Computed values

Task: estimate the RPBE on rescaled r²SCAN geometries result for an excess carbon atom in a-Ta₅₀N₃₂O₁₈ (single cell, lowest-energy configuration, local environment Ta (2.13, 2.17, 2.17, 2.18, 2.38, 2.41 Å), no ZPE) (remark: not checked against measurements; a most stable site has a host atom moved to another place, and a lower one may have been missed; a learned potential made the glass).
Answer: solution energy per atom at the lowest-energy site, referenced to diamond -0.61 eV

Q: What does PBE0-D3(BJ)//ωB97X-D3(BJ) give for the gas-phase dissociation PtCl2(PMe3) → PtCl(PMe3) + Cl (remark: not checked against measurements; includes a large, rough spin-orbit shift)?
A: The energy required to break the bond at T = 0 K is 3.47 eV.

Task: estimate the r²SCAN ΔSCF on r²SCAN+rVV10 geometries result for a Zn atom (in CH3Zn; bonded to C, and to Cl of the surface) of reacted ZnMe2 (split into CH3ClZn (with Cl from the slab, with no bond to the surface) and CH3 (on Si)) on Si(100)-(2×1):Cl with Cl–Si–Si–Cl dimers (0.85 nm⁻² coverage) (remark: not checked against measurements; other products may be lower).
Answer: core-level Zn 2p3/2 binding-energy shift (relative to Zn bonded to 2 C in gaseous ZnMe2) -0.18 eV, initial-state part of the Zn 2p3/2 shift (relative to Zn bonded to 2 C in gaseous ZnMe2) 0.97 eV and final-state (screening) part of the Zn 2p3/2 shift (relative to Zn bonded to 2 C in gaseous ZnMe2) -1.15 eV

Task: estimate the HSE06-D3(BJ)//r²SCAN+rVV10 result for the reaction In(CH3)2* → InCH3* + CH3* (decomposition of an adsorbed fragment; the group's CH3 moves to a surface Ge atom that is three or more bonds from its site, and its In atom bonds to a surface Ge atom that is two bonds from its site) at the two atoms of one dimer (Ge-In(CH3)2 and Ge-CH3) on otherwise clean Ge(001)-2×1 (2.56 nm² cell) (remark: r2SCAN+rVV10 missed its lab check on barriers; the reference surface relaxed to a lower form).
Answer: activation energy 0.62 eV and activation energy of the reverse reaction 1.27 eV

Task: estimate the ωB97M-V//ωB97X-D3(BJ) result for the gas-phase dissociative electron attachment e⁻ + ScCp2H → ScCpH + Cp⁻ (remark: not checked against measurements).
Answer: thermochemical reaction threshold ΔE(0 K) 2.57 eV

Q: What does r²SCAN with HSE06 band edges + a polaron self-interaction correction give for Br on O's site in HfZrO4 (P21) (an ordered alloy, on the 2a site with 2 Zr + 1 Hf + 1 O neighbours at a mean 2.21 Å) (remark: this method missed its lab check on levels)?
A: The ZPL (h⁺ capture at q = 0) is 4.75 eV, the Franck–Condon shift for hole capture at charge 0 is 0.67 eV, the average phonon energy for hole capture in charge state 0 is 68 meV, the lower bound on the Huang–Rhys factor S for hole capture in charge state 0 is 9.8, the classical hole capture barrier from the configuration coordinate diagram (initial charge 0) is 6.18 eV and the PL FWHM (300 K, hole capture, initial charge 0) is 0.54 eV.

Q: What does HSE06 ΔSCF on r²SCAN+rVV10 geometries give for a surface Hf atom (bonded to 5 O, and to Cl of the adsorbate; 0.8 Å below the adsorbate-free surface's top heavy atom; one of 2 alike) beside intact adsorbed TiCl4 on bare monoclinic HfO2(001) (coverage 0.95 per nm²) (remark: its lab check passed, but had no case like this; the surface is metastable, as it has a lower form; its calibration, in a metal, may not carry over; at best metastable, as a reacted form is lower; less sure for a transition metal in a compound)?
A: The Hf 4f7/2 core-level binding energy (CLBE, from the surface's pre-adsorption vacuum level, aligned to one measured peak) is 22.07 eV.

Q: What does HSE06 on r²SCAN geometries give for a Ga atom (bonded to 5 O; 3.80 Å from the defect) at interstitial H (charge -1; as H on metal; nearest metals Ga at 1.7 Å, Ga at 1.8 Å, Ga at 2.8 Å, Ga at 3.0 Å and Ga at 3.6 Å) in a-Ga-Zn-O (cation ratio Ga:Zn = 5:1) (remark: such values missed their lab check; a learned potential made the glass; usually not the lowest form at this charge; includes a lasting rearrangement of the glass)?
A: The gallium-71 quadrupolar coupling C_Q is 18.2 MHz.

Q: What does binary-encounter-Bethe (BEB) theory on G0W0 levels//ωB97X-D3(BJ) give for gaseous Zr(SH) (name: (sulfanyl)zirconium) (remark: not checked against measurements; a ground state's spin is unsure)?
A: The Maxwellian-averaged ionization rate coefficient at an electron temperature of 2 eV is 2.3e-15 m³/s, the Maxwellian-averaged ionization rate coefficient at an electron temperature of 3 eV is 1e-14 m³/s, the Maxwellian-averaged ionization rate coefficient at an electron temperature of 5 eV is 4e-14 m³/s and the Maxwellian-averaged ionization rate coefficient at an electron temperature of 10 eV is 1.3e-13 m³/s.

Q: What does HSE06 give for diffusion of oxygen-site sulfur via oxygen vacancies in hafnon (hafnium orthosilicate) (path: the lowest for long-range travel, charge +2) (remark: not checked against measurements)?
A: The lowest principal value of the migration dipole tensor, P_saddle − ⟨P_ground⟩ with the ground state averaged over its orientations (positive when it dilates the lattice) is -9.6 eV, the intermediate principal value of the saddle-point elastic dipole tensor relative to the orientation-averaged ground state (positive = expansive) is 12.3 eV and the largest principal value of the saddle-point elastic dipole tensor relative to the orientationally averaged ground-state dipole tensor (positive for lattice expansion) is 20.3 eV.

Task: estimate the LAK on r²SCAN geometries result for an In atom (neighbours O at 2.06, 2.08, 2.16, 2.25 and 2.40 Å; nearest metal Zn at 3.23 Å; 2.36 Å from the defect) at interstitial H (charge +1; as a hydroxyl; nearest metals In at 2.4 Å, Zn at 2.4 Å, Zn at 2.5 Å, Zn at 2.6 Å and Zn at 2.7 Å) in amorphous oxide with a metal composition of In:Ga:Zn = 2:1:3 (remark: such values missed their lab check, which had only other elements; a learned potential made the glass).
Answer: nuclear quadrupole interaction constant C_Q(¹¹⁵In) -219 MHz and quadrupolar asymmetry parameter η_Q 0.88

Task: estimate the r²SCAN-D4//ωB97X-D3(BJ) result for the gas-phase protolysis TaH3Cp2 + CH3CH2OH → TaH3(CH3CH2O)Cp + CpH (remark: the same calculation in ωB97M-V missed its lab check on transition metals' reaction enthalpies).
Answer: 298 K reaction enthalpy 63.3 kJ/mol